Calculated properties

Calculations on monoclinic Na2CuTaSe4 [C2/c] with r²SCAN yield a density of 4.66 g/cm³, an energy above competing phases of 31 meV/atom and a cohesive energy of 3.98 eV/atom.